r2SCAN meta-GGA gives the titanium molybdenum nickel silicide TiMoNi4Si9 (Cm, no. 8) a lattice parameter a of 6.545 Å, a unit cell dimension b of 3.779 Å and a lattice parameter c of 17.04 Å.

DFT (PBEsol) predicts that Al6CuLi3Ni2Zr6 (P-6, no. 174) has a volume per atom of 16.4 A^3/atom.

DFT-LDA gives a neutral Sb-on-P antisite in Al4PAsSb2 (R3m) (32-atom cell, from the pure elements) (remark: doubtful: it includes the strain energy of another functional's geometry) a formation energy E_f of 0.50 eV.

r2SCAN+rVV10 gives Sn incorporated on the In sublattice (12-fold site) in Sc-Pd-In compound ScPdIn2 (C2/m, no. 12) (1-in-16 replacement) a D(E) averaged from about 0.4 eV below to about 0.4 eV above E_F of 0.525 states/eV per atom.